* TiMo2Se4S2 (space group P3m1, trigonal), conduction-band electrons: HSE06+SOC Seebeck coefficient at 300 K (doping 1e+18 per cm³) -24 μV/K, Seebeck coefficient at 300 K (doping 1e+19 per cm³) -51 μV/K, Seebeck coefficient at 300 K (doping 1e+20 per cm³) -188 μV/K, Seebeck coefficient at 300 K (doping 1e+21 per cm³) -75 μV/K
* CdSiP2 (space group I-42d), P 2p core level, reference: CoP, in space group 62: DFT-r2SCAN binding energy from the valence band top 127.84 eV, binding energy shift -1.66 eV, initial state part of the shift -2.17 eV, screening part of the shift 0.51 eV